| crystal | space group | case | theory | remark | result |
|---|---|---|---|---|---|
| ScNbVMo | Pm | - | r2SCAN+rVV10 | doubtful: it includes the strain energy of another functional's geometry | heat of formation 0.17 eV per atom |
| Cs2RbInF6 | Fm-3m | -1.5% uniaxial strain along [111] | PBEsol | - | energy difference ΔE with respect to the unstrained lattice 0.288 meV atom⁻¹; applied uniaxial stress (σ > 0 for tension) -0.274 GPa |